First-principles data

| compound | space group | system | theory | result |
|---|---|---|---|---|
| intermetallic Ca2LiAuIn4 | Amm2 | same cell size and shape as Sr2LiAuIn4 | DFT (r2SCAN) | near-Fermi-level density of states (DOS, window half-width ≈ 0.2 eV) 0.357 states/eV per atom |
| indium gallium aluminum nitride In5GaAlN7 | R3m | -1% [0001] uniaxial strain | DFT (PBEsol) | volume per atom 11.4 A^3/atom |